Computed values

Calculations on potassium replacing barium (next to 4 Al and 8 Ga) in ordered BaGa1.5Al0.5 (space group Fmmm) (substitution level 1/8) with HSE06 yield a substitution energy of 1.44 eV.